Computed values

r2SCAN+rVV10 gives a Se vacancy with added 2 F near the interface of amorphous HfO2 on monolayer WSe2 (1.6 Å into the monolayer WSe2 from interface 1) (remark: one site in one model; not checked against measurements) a binding energy (positive if bound) relative to 2 separate atoms of interstitial F 1.8 Å into the amorphous HfO2 (Fermi level at the VBM of monolayer WSe2) of 1.67 eV, a binding energy (positive if bound) relative to 2 separate atoms of interstitial F 1.8 Å into the amorphous HfO2 (Fermi level at mid-gap of monolayer WSe2) of 0.26 eV and a binding energy (positive if bound) relative to 2 separate atoms of interstitial F 1.8 Å into the amorphous HfO2 (Fermi level at the CBM of monolayer WSe2) of -1.05 eV.